DFT results

Within GGA-PBE, the (100) surface of CoPd (C2/m) (13.1 Å film) is found to have a surface energy σ of 1.54 J/m2.

A (11-20) slab of GdAgS2 (No. 160) (6.6 Å thick film) was studied in GGA-PBE, where its surface energy σ equals 0.43 J/m2.

Within PBE+D3(BJ), a neutral S monovacancy (V_S) in ordered Hf0.5Zr0.5SSe (No. 164) (24-atom supercell, referenced to the pure elements) is found to have a formation energy E_f of 3.99 eV.

Within GGA-PBEsol, a (100) slab of Tl2NiSnTe4 (No. 121) (12.5 Å thick film) is found to have an average nearest-neighbour interatomic distance of 2.735 Å, a z_max − z_min of the slab's atomic positions of 11.21 Å and a shortest interatomic distance of 2.499 Å.

Within GGA-PBE, a (11-20) slab of ordered Sc0.75Al0.25N (No. 166) (7.8 Å thick film) is found to have an electron affinity of 3.10 eV.

A (010) slab of Li4AlTaO6 (No. 38) (10.3 Å thick film) was studied in PBE0@PBE, where its calculated direct gap E_g,dir equals 6.184 eV.

Within GGA-PBE, an Al substitutional on Ge (Al_Ge) (site 3 of 5) in ordered Si0.5Ge2.5N4 (No. 6) (sublattice concentration 1/10) (remark: doubtful: the moment doesn't fit the electron count, so bands are partly filled on this k-mesh) is found to have a M_tot per cell of 0.603 μ_B and a max. atomic spin moment m_s of 0.221 μ_B.

Within GGA-PBE, ordered BaZr0.5Ti0.5O3 (No. 225) is found to have a V/N of 14.1 A^3/atom.

A (110) slab of half-Heusler titanium nickel stannide (4.1 Å thick film) was studied in GGA-PBE (remark: doubtful: it includes the strain energy of another functional's geometry), where its surface energy σ equals 1.58 J/m2.

Bi4PO4Cl (No. 12) was studied in GGA-PBE (remark: without LO-TO splitting), where its ω_max(Γ) equals 465 cm⁻¹.

ordered Ge1.5Si1.5N4 (No. 166) was studied in GGA-PBEsol, where its V/N equals 9.2 A^3/atom.

Within GGA-PBE, a (001) slab of Ti2NbN3 (No. 139) (12.9 Å thick film) is found to have a work function φ of 3.17 eV.

Within HSE06@PBE, Sn2GeSe6 (No. 162) is found to have a calculated bandgap of 0.90 eV.

Within TPSS, a Ga substitutional on Si (Ga_Si) (site 7 of 7) in ordered Ge0.125Si0.875 (No. 160) (sublattice concentration 1/28) (remark: doubtful: it includes the strain energy of another functional's geometry) is found to have a substitution energy E_sub of 0.70 eV.

Within MACE-MPA-0 (machine-learned potential), Sc2TaNbO8 (C2) is found to have a V/N of 11.4 A^3/atom.

A Cd substitutional on Al (Cd_Al) in ordered In0.5GaAl0.5O3 (No. 146) (sublattice concentration 1/4) was studied in r2SCAN meta-GGA, where its M_tot per cell equals 0.999 μ_B and its max. atomic spin moment m_s equals 0.128 μ_B.

Within HSE06@PBE, LiAgTaNbO6 (R3) is found to have a calculated bandgap of 4.12 eV.

Within r2SCAN meta-GGA, a neutral Ta monovacancy (V_Ta) (next to 4 Ge, 2 Si and 6 Ta) in ordered TaSi0.5Ge0.5 (No. 25) (32 atoms/cell) is found to have an average outward displacement of the defect's nearest neighbors of -0.082 Å and a maximum host-atom displacement Δr_max of 0.193 Å.

Within HSE06 hybrid DFT, a (11-20) slab of Ba2ScTaS6 (No. 148) (3.5 Å thick film) is found to have a valence band maximum below the vacuum level of 5.93 eV.

A (11-20) slab of CoNiCu2Al6 (No. 156) (8.1 Å thick film) was studied in DFT-LDA (remark: doubtful), where its mean density of states in a window of roughly ±0.2 eV centred on E_F equals 0.409 states/eV per atom.

α-bismuth sesquioxide (No. 14) was studied in SevenNet-l3i5 (machine-learned potential), where its ΔE_f equals -1.22 eV/atom. Experimentally, it has a formation enthalpy of -577 kJ/mol (298 K).

The (110) surface of AgSe (F-43m) (8.3 Å film) was studied in GGA-PBE, where its work function φ equals 5.64 eV.

A neutral Mg monovacancy (V_Mg) in magnesium monoxide (supercell of 32 atoms, under oxygen-rich conditions) was studied in GGA-PBEsol, where its formation energy E_f equals 2.96 eV.

The (001) surface of LiGaO2 (I41/amd) (10.7 Å film) was studied in r2SCAN meta-GGA (remark: doubtful: it includes the strain energy of another functional's geometry), where its surface energy σ equals 1.25 J/m2.